Calculated properties

| Crystal | Symmetry | Method | Remark | Result |
|---|---|---|---|---|
| TmNi2P2 | I4/mmm | r2SCAN meta-GGA | metallic, and in good metals electrons carry most of the heat | bulk-to-shear modulus ratio 1.79; longitudinal wave velocity 5.80 km/s; shear wave velocity 3.28 km/s; average sound velocity 3.65 km/s; θ_Debye 456 K; κ_min 1.2 W/m-K |
| Ag1 Na3 Np2 Te6 | C2/m | r2SCAN+rVV10 | - | ⟨V_Bader⟩(Na) 10.1 Å3; ⟨V_Bader⟩(Ag) 21.9 Å3; ⟨V_Bader⟩(Np) 22.1 Å3; ⟨V_Bader⟩(Te) 45.6 Å3 |
| C4H6FeO6 | P2_12_12_1 | r2SCAN+U+rVV10 | - | m*_h,b 48 m₀ |
| Co1 Ge1 Mg1 Ru1 | F-43m | r2SCAN meta-GGA | - | Im ε_inter at ħω = 3 eV 9.6; Im ε_inter at ħω = 5 eV 8.8 |